Calculated properties

r2SCAN+rVV10 gives the band of the rock of CH3 bonded to N (mixed with the rock of CH3 bonded to C; rock of CH2 bonded to C and N; the lower in wavenumber of 2 such; 4 modes per cell) at the reacting site before the step (O)2Hf(NEtMe)2* + H2O → (O)2Hf(NEtMe)(OH)* + HNEtMe (earlier: Hf(NEtMe)4 binds at O-H and loses NEtMe as HNEtMe, then the grafted group loses NEtMe as HNEtMe to another O-H) on amorphous SiO2 with 4.1 OH per nm² (1.5 nm² cell) (remark: such values missed their lab check in r2SCAN+rVV10; one small patch, and a learned potential made the glass) a harmonic wavenumber (intensity-weighted mean) of 1140 cm-1 and a harmonic wavenumber with D in place of H of 914 cm-1.